DFT results

With harmonic transition-state theory on RPBE//rev-vdW-DF2, we obtain for the reaction Ru(C6H6)(chd)* → Ru(cyclo[CH2CHCHCHCHCH])(C6H6)* + H* on Ru(0001) precovered with 7.5 H per nm² (1.59 nm² cell, chd: 1,3-cyclohexadiene) (remark: may be too fast, as any rise to the separated fragments isn't counted; the reactant is unbound in this method, so this means little) a log10 kf(200 °C) in s⁻¹ of 5.1, a log10 kf(300 °C) in s⁻¹ of 6.5 and a log10 kf(400 °C) in s⁻¹ of 7.4.
With DLPNO-CCSD(T)/CBS//B3LYP-D4 plus ωB97M-V/SMD solvation, we obtain for the aqueous reaction H2O + Zr(OH)3(NHZrF3) → Zr(OH)3(NH2) + ZrF3(OH) (undissociated molecules at 1 mol/L in pure water, no explicit solvent) (remark: checked against only a few measurements) a Gibbs free energy of reaction at 25 °C of -77.4 kJ/mol.
Calculations on adsorbed CH3C(CH)CH3 on Si-terminated TaSi2(10-12) with rev-vdW-DF2 yield a d(C_ads–Si_surf), shortest of 1.87 Å, a d(C_ads–Ta_surf), shortest of 2.47 Å and a maximum C-C bond length within the adsorbate of 1.50 Å.
With r2SCAN on r2SCAN+rVV10 geometries, we obtain for an N atom (bonded to 2 C and Si) of intact adsorbed SiH(NMe2)3 on amorphous InGaZnO4 with 6.9 OH per nm² (coverage 0.86 per nm²) (remark: one small patch, and a learned potential made the glass; the surface is metastable, as it has a lower form; at best metastable, as a reacted form is lower) a ground-state q_Bader(N) of -1.49 e, a net Bader charge of the core-ionized nitrogen atom, core-hole charge included of -1.31 e and a Bader electron gain ΔN of the adsorbate in response to core ionization (overestimates the transferred charge) of 0.12.